Computed values

gaseous SiClI⁺ (doublet, cation of: chloroiodosilylene) was studied in ωB97X-D3(BJ), where its Hirshfeld charge on the Si atom equals 0.56 e, its Hirshfeld charge on the Cl atom equals 0.11 e, its Hirshfeld charge on the I atom equals 0.32 e, its Hirshfeld spin population on the Si atom equals 0.60, its Hirshfeld spin population on the Cl atom equals 0.13 and its Hirshfeld spin population on the I atom equals 0.26.
gaseous SiH2F2 (name: difluorosilane) was studied in ωB97X-D3(BJ), where its Hirshfeld charge on the Si atom equals 0.52 e, its Hirshfeld charge on each H atom equals -0.06 e and its Hirshfeld charge on each F atom equals -0.20 e.
Within ωB97X-D3(BJ), gaseous SiH2ClI⁺ (doublet, cation of: chloroiodosilane) is found to have a Hirshfeld charge on the Si atom of 0.45 e, a Hirshfeld charge on each H atom of -0.01 e, a Hirshfeld charge on the Cl atom of 0.04 e, a Hirshfeld charge on the I atom of 0.53 e, a Hirshfeld spin population on the Si atom of 0.01 and a Hirshfeld spin population on each H atom of 0.00.
Within ωB97X-D3(BJ), gaseous SiOCl⁻ (singlet, anion of: chlorooxosilicon) is found to have a Hirshfeld charge on the Si atom of -0.01 e, a Hirshfeld charge on the O atom of -0.58 e and a Hirshfeld charge on the Cl atom of -0.42 e.
gaseous SiMe2(tBu)⁻ (singlet, anion of: (tert-butyl)dimethylsilicon) was studied in ωB97X-D3(BJ), where its Hirshfeld charge on the Si atom equals -0.13 e, its Hirshfeld charge on each methyl ligand equals -0.26 e and its Hirshfeld charge on the tert-butyl ligand equals -0.36 e.
gaseous SiH2(PMe3) (name: dihydrido(trimethylphosphine)silicon) was studied in ωB97X-D3(BJ), where its Hirshfeld charge on the Si atom equals -0.15 e, its Hirshfeld charge on each lone H on the central Si equals -0.11 e and its Hirshfeld charge on the trimethylphosphine ligand equals 0.37 e.
Within ωB97X-D3(BJ), gaseous Si(CF3)4⁺ (doublet, cation of: tetrakis(trifluoromethyl)silane) (remark: the ion is at best metastable) is found to have a Hirshfeld charge on the Si atom of 0.42 e, a least positive Hirshfeld charge on one trifluoromethyl ligand of 0.05 e, a most positive Hirshfeld charge on one trifluoromethyl ligand of 0.44 e, a Hirshfeld spin population on the Si atom of 0.22, a lowest Hirshfeld spin population on one trifluoromethyl ligand of 0.04 and a highest Hirshfeld spin population on one trifluoromethyl ligand of 0.67.
Within ωB97X-D3(BJ), gaseous SiF3(SMe) (name: trifluoro(methanethiolato)silane) is found to have a Hirshfeld charge on the Si atom of 0.54 e, a Hirshfeld charge on each F atom of -0.18 e and a Hirshfeld charge on the methanethiolato ligand of 0.01 e.